First-principles data

Q: What does PBEsol+DMFT give for the (110) face of CrAs₂ (chromium diarsenide) (space group Cmc2₁, No. 36) (8.8-Å-thick slab)?
A: The theoretical energy band gap is 0.0 eV.